Computed values

Crystal  Space group  System  Method  Atomic volume [Å3/atom]
ordered BeHg0.5Zn0.5Te0.5Se1.5  Cm, no. 8  under biaxial strain of -0.8% in the (001) plane  DFT (PBEsol)  22